DFT results

pristine Co(0001), surface Co atom (bonded to H and 9 Co; level with the adsorbate-free surface's top heavy atom; one of 2 alike) beside reacted BuSH (split into C4H9S (on Co) and H (on Co)), adsorbed at an areal density of 1.19/nm²; PBEsol ΔSCF on r2SCAN+rVV10 geometries (remark: its lab check passed, but had no case like this; its calibration, in a metal, may not carry over; other products may be lower; about the mean of a spin-split line); Co 2p3/2 core-level binding energy relative to E_F (calibrated against one experimental peak) 778.22 eV
uncovered (111) face of CoSi2 with a terminal silicon–cobalt–silicon trilayer, surface Co atom (bonded to 7 Si, and to Ge of the adsorbate; 0.4 Å below the adsorbate-free surface's top heavy atom) beside reacted GeCl4 (split into Cl3Ge (on Co and Si) and Cl (on Co and Si)), adsorbed at an areal density of 0.91/nm²; PBEsol ΔSCF on r2SCAN+rVV10 geometries (remark: its lab check passed, but had no case like this; its calibration, in a metal, may not carry over; other products may be lower); Co 2p3/2 core-level binding energy relative to E_F (calibrated against one experimental peak) 778.73 eV